At the r²SCAN level, an O atom (bonded to 2 Ga and 1 Zn; to 1 In, 2 Ga and 1 Zn without the defect; 3.09 Å from the defect) at an O vacancy (charge +2; the missing O was bonded to 2 Ga and 1 Zn; nearest metals Zn at 1.9 Å, Ga at 2.1 Å, Ga at 2.7 Å, In at 3.6 Å and Ga at 3.8 Å) in amorphous InGaZnO4 (remark: not checked against measurements; a learned potential made the glass; includes a lasting rearrangement of the glass; without the cell's charged background, about 0.2 eV higher per unit of positive charge; with the core hole its sign may differ) shows an O 1s binding energy shift in the initial-state approximation, relative to the O mean in the pristine film of 0.40 eV and an O 1s binding energy shift in the initial-state approximation, relative to the same atom without the defect of -0.12 eV.
According to r²SCAN, an O atom (bonded to 2 In and 1 Ga; 2.68 Å from the defect) at interstitial H (charge -1; as a hydroxyl; nearest metals In at 2.5 Å, Zn at 2.5 Å, In at 2.6 Å, In at 2.6 Å and Zn at 2.7 Å) in amorphous In-Ga-Zn-O (In:Ga:Zn = 2:1:1) (remark: not checked against measurements; a learned potential made the glass; metals trap two of the electrons, and in HSE06 such forms are almost never as stable as charge +1; without the cell's charged background, about 0.2 eV higher per unit of positive charge; with the core hole its sign may differ) has an O 1s binding energy shift in the initial-state approximation, relative to the O mean in the pristine film of -0.12 eV and an O 1s binding energy shift in the initial-state approximation, relative to the same atom without the defect of -0.11 eV.
According to r²SCAN, an O atom (neighbours Ga at 1.84 Å (which has 4 O), In at 2.10 Å (6 O), In at 2.17 Å (6 O); 2.51 Å from the defect) at an O vacancy (charge 0; the missing O was bonded to 1 In and 2 Ga; nearest metals Ga at 1.5 Å, In at 1.9 Å, Ga at 2.4 Å, Ga at 2.7 Å and Ga at 3.5 Å) in a-InGaO (In:Ga = 3:1) (remark: not checked against measurements; a learned potential made the glass; with the core hole its sign may differ) has an O 1s binding energy shift in the initial-state approximation, relative to the O mean in the pristine film of -0.59 eV and an O 1s binding energy shift in the initial-state approximation, relative to the same atom without the defect of 0.40 eV.
According to r²SCAN, an O atom (bonded to 2 Ga and 1 Zn; 3.22 Å from the defect) at interstitial H (charge +1; as a hydroxyl; nearest metals In at 2.4 Å, Ga at 2.5 Å, Ga at 2.6 Å, Ga at 2.8 Å and Ga at 3.0 Å) in amorphous In-Ga-Zn oxide (In:Ga:Zn = 1:4:1) (remark: not checked against measurements; a learned potential made the glass; without the cell's charged background, about 0.2 eV higher per unit of positive charge; with the core hole its sign may differ) has an O 1s binding energy shift in the initial-state approximation, relative to the O mean in the pristine film of 0.23 eV and an O 1s binding energy shift in the initial-state approximation, relative to the same atom without the defect of 0.18 eV.
At the r²SCAN level, an O atom (neighbours Ga at 1.88 Å (which has 4 O), Ga at 1.92 Å (4 O), Ga at 1.98 Å (4 O); 1.92 Å from the defect) at an O vacancy (charge +2; the missing O was bonded to 2 Ga and 2 Zn; nearest metals Ga at 1.8 Å, Ga at 2.4 Å, Zn at 2.5 Å, Zn at 2.8 Å and Zn at 2.8 Å) in a-GaZnO (Ga:Zn = 1:1) (remark: not checked against measurements; a learned potential made the glass; includes a lasting rearrangement of the glass; without the cell's charged background, about 0.2 eV higher per unit of positive charge; with the core hole its sign may differ) shows an O 1s binding energy shift in the initial-state approximation, relative to the O mean in the pristine film of 1.02 eV and an O 1s binding energy shift in the initial-state approximation, relative to the same atom without the defect of 1.02 eV.
At the r²SCAN level, an O atom (neighbours Ga at 1.82 Å (which has 5 O), Zn at 1.91 Å (4 O), Zn at 2.07 Å (5 O)) in amorphous In-Ga-Zn-O (In:Ga:Zn = 1:3:2) (defect-free, quenched sample 4) (remark: not checked against measurements; a learned potential made the glass) shows an O 1s binding energy shift in the initial-state approximation, relative to the O mean in the pristine film of -0.65 eV.
According to r²SCAN, an O atom (bonded to 1 In and 3 Zn; 2.82 Å from the defect) at an O vacancy holding one H (charge -1; as H on metal; the missing O was bonded to 1 In and 3 Zn; nearest metals Ga at 1.5 Å, In at 1.8 Å, Zn at 2.5 Å, Zn at 2.6 Å and Zn at 3.3 Å) in amorphous In-Ga-Zn oxide (In:Ga:Zn = 1:1:4) (remark: not checked against measurements; a learned potential made the glass; metals trap two of the electrons, and in HSE06 such forms are almost never as stable as charge +1; without the cell's charged background, about 0.2 eV higher per unit of positive charge; with the core hole its sign may differ) has an O 1s binding energy shift in the initial-state approximation, relative to the O mean in the pristine film of 0.18 eV and an O 1s binding energy shift in the initial-state approximation, relative to the same atom without the defect of -0.05 eV.
According to r²SCAN, an O atom (bonded to 3 In; to 3 In and 1 Zn without the defect; 3.50 Å from the defect) at interstitial H (charge -1; as a hydroxyl; nearest metals Zn at 2.3 Å, Zn at 2.4 Å, In at 2.5 Å, In at 2.7 Å and In at 3.3 Å) in amorphous In-Ga-Zn oxide (In:Ga:Zn = 2:1:2) (remark: not checked against measurements; a learned potential made the glass; metals trap two of the electrons, and in HSE06 such forms are almost never as stable as charge +1; includes a lasting rearrangement of the glass; without the cell's charged background, about 0.2 eV higher per unit of positive charge; with the core hole its sign may differ) has an O 1s binding energy shift in the initial-state approximation, relative to the O mean in the pristine film of -0.21 eV and an O 1s binding energy shift in the initial-state approximation, relative to the same atom without the defect of -0.36 eV.